Calculated properties

| Compound | System | Theory | Remark | Result |
|---|---|---|---|---|
| dimer-reconstructed Si(100)-(2×1) surface with each dimer atom capped by one Cl | etch step (*Si)SiCl3 → *SiCl + SiCl2(g) (SiCl2 leaving; once the site has reacted with 2 Cl2; Ge in place of one of the site's Si neighbours), A = 1.18 nm² per surface cell | RPBE//r2SCAN+rVV10 | not checked against measurements; includes the strain of a crowded layer | reaction energy to the separated products, at the best site found -0.84 eV; reaction energy excluding product desorption 0.01 eV |
| gamma-BeCu | r2SCAN-relaxed structure | LAK + Boltzmann transport with a constant mean free path | the same calculation in r2SCAN missed its lab check | ordinary Hall coefficient R_0 in the weak-field limit at 295 K (negative for electron-like carriers) 0.459 ×10⁻¹⁰ m³/C |
| gaseous MoCl5(SMe2) | - | PBE0-D3(BJ) | - | shortest Mo-Cl bond length (center to ligand) 2.251 angstrom; longest Mo–Cl coordination distance at the Mo center 2.316 angstrom; Mo-S bond length (central atom to ligand) 2.644 angstrom; intrinsic atomic orbital charge on the central Mo 1.18 e; QTAIM atomic charge q(Mo) at the central atom 2.11 e |
| V_O with two trapped H atoms in a-InGaZnO₄ quenched at 3 K/ps | averaged over sites | r2SCAN + transition-state theory | a learned potential made the glass; not checked against measurements; in r2SCAN it would probably ionise first at some sites | log10 hop frequency per second over the lowest barrier taking two H bonded to metals to one H bonded to a metal plus a hydroxyl, charge 0, 100 °C -3.4; log10 hop frequency per second over the lowest barrier taking two H bonded to metals to one H bonded to a metal plus a hydroxyl, charge 0, 250 °C 1.2; log10 hop frequency per second over the lowest barrier taking two H bonded to metals to one H bonded to a metal plus a hydroxyl, charge 0, 400 °C 3.9 |
| gas-phase DI channel e⁻ + GaHI₂ → 2e⁻ + GaI₂⁺ + H | - | PBE0-D3(BJ)//ωB97X-D3(BJ) | not checked against measurements | thermochemical threshold E_th(0 K) 10.33 eV |
| gas-phase dissociative electron attachment e⁻ + SiCpCl → SiCp⁻ (rearranged) + Cl | - | B2GP-PLYP-D3(BJ)//ωB97X-D3(BJ) | not checked against measurements; a ground state's spin is unsure | thermochemical threshold E_th(0 K) 3.91 eV |
| cyclo[CCHCH2CHCHCHCHCH] adsorbed on Si-terminated IrSi(011) (axes b < a < c) | - | rev-vdW-DF2 | - | total net Bader charge summed over the adsorbate atoms -1.82 e; adsorption-induced work function change at a coverage of one adsorbate per 1.57 nm² -0.58 eV; highest adsorbate normal-mode frequency (harmonic approximation) 3039 cm-1 |
| reactant complex of the gas-phase reaction Al(CH3CH(CH3)O)(CH3)2 + cyclo[NHSiH2NHSiH2] → Al(cyclo[NSiH2NHSiH2])(CH3)2 + CH3CH(CH3)OH | singlet; second reactant: a molecular model of a silazane ring of two Si; surface modeled: silicon nitride | r2SCAN-D4//ωB97X-D3(BJ) | not checked against measurements; a structure keeps a stray imaginary mode | ΔH_298 with respect to the isolated reactants -93.4 kJ mol⁻¹ |